* tetragonal rubidium sodium oxide (RbNaO) (P4/nmm): DFT-r2SCAN optical dielectric constant calculated with r2SCAN 3.11
* TiTa2O6 (P-1): DFT-r2SCAN formation energy from the elements -3.04 eV atom⁻¹